First-principles data

| Formula | Symmetry | Case | Theory | Result |
|---|---|---|---|---|
| HfTaCSn | Pmm2, No. 25 | lattice parameters set to GeTaCSn values | PBE | ⟨dNN⟩ 2.231 Å; mean bond length between the Hf site and its 4 nearest neighbours 2.835 Å |
| zinc-blende hafnium monocarbide | F-43m, No. 216 | uniaxial ε_[001] = +3%, ε⊥ = 0 | PBEsol | ⟨dNN⟩ 2.193 Å; distance from carbon to the closest atom in its first coordination shell 2.193 Å; distance from carbon to the furthest atom in its first coordination sphere 2.193 Å |
| Fe3CoPt3Ni5 | Pmmm | +0.75% shear strain between [001] and [100] | PBEsol | ⟨dNN⟩ 2.505 Å; distance from platinum to the closest atom in its first coordination shell 2.551 Å; distance from platinum to the furthest atom in its first coordination sphere 2.676 Å |
| Ru2RhCo | P2/m | +3.38% shear strain between [100] and [010] | LDA | ⟨dNN⟩ 2.553 Å; distance from rhodium to the closest atom in its first coordination shell 2.553 Å; distance from rhodium to the furthest atom in its first coordination sphere 2.629 Å |